DFT results

| formula | symmetry | case | method | remark | activation barrier E_a for CO₂(ads) dissociation calculated with the r2SCAN functional [eV] | dissociative adsorption barrier of gas-phase CO₂ (r2SCAN) [eV] | adsorption energy ΔE_ads of CO₂ dissociated into neighboring fragments, calculated with r2SCAN [eV] | CO₂ dissociation TS energy (r2SCAN) [eV] |
|---|---|---|---|---|---|---|---|---|
| NiPdGe | P4/nmm, tetragonal | (001) slab | r2SCAN | on (001), C next to Pd, O to Ge and Pd | 1.83 | 1.67 | 1.32 | 1.67 |